First-principles data

Within PBEsol+DMFT, β-V2H (space group C2/m) is found to have a largest lasting moment of a d shell in the paramagnet of 0.209 μB, a largest instantaneous moment of a d shell of 1.862 μB and a mass enhancement of the quasiparticles of 1.294.